Simulation summary

formula	symmetry	case	method	computed band gap [eV]
Ca$_{5}$As$_{3}$H	P6$_{3}$/mcm, hexagonal	-2% biaxial strain in the (0001) plane	PBE	0.54
Mg4ZrN4	P-43m	+1.5% biaxial strain in the (001) plane, other dimensions held	PBE0@PBE	4.02